InAl3O6 (R3, No. 146); DFT-PBE; lattice constant a 5.005 Å; c lattice constant 13.46 Å; mass density 4.976 g/cc; mean nearest-neighbour distance 1.912 Å; minimum distance from Al to its nearest neighbors 1.879 Å; longest Al bond length in the first coordination shell 2.035 Å
Tb4Co3Ga16 (P4/mmm, No. 123); DFT-PBE; lattice constant a 6.038 Å; c lattice constant 11.14 Å
KSr3V4O12 (P2); PBE+U; lattice constant a 5.512 Å; unit cell dimension b 7.837 Å; c lattice constant 5.531 Å; conventional-cell β 90.00 deg
Fe3Co2Ni7 (P-4m2, No. 115), +2.4% equibiaxial strain in (001); DFT-PBEsol; lattice constant a 3.585 Å; c lattice constant 10.06 Å; mass density 8.944 g/cc; mean nearest-neighbour distance 2.446 Å; minimum distance from Co to its nearest neighbors 2.440 Å; longest Co bond length in the first coordination shell 2.535 Å
Ga8P3As2Sb3 (Pm, No. 6), -1.2% equibiaxial strain in (100); DFT-PBE; lattice constant a 7.164 Å; unit cell dimension b 8.153 Å; c lattice constant 7.062 Å; mass density 4.966 g/cc; mean nearest-neighbour distance 2.452 Å; minimum distance from Sb to its nearest neighbors 2.587 Å
InGaSb2 (P3m1); DFT-PBE; lattice constant a 4.533 Å; c lattice constant 7.477 Å; mass density 5.342 g/cc; mean nearest-neighbour distance 2.745 Å
AgInOSe (P3m1); DFT-PBE; lattice constant a 3.775 Å; c lattice constant 6.952 Å; mass density 6.148 g/cc; mean nearest-neighbour distance 2.363 Å
WMo2ReS8 (P3m1, No. 156), +1% equibiaxial strain in (0001); PBE+D3(BJ); lattice constant a 3.180 Å; c lattice constant 23.91 Å; mass density 6.491 g/cc; mean nearest-neighbour distance 2.404 Å; minimum distance from W to its nearest neighbors 2.414 Å; longest W bond length in the first coordination shell 2.414 Å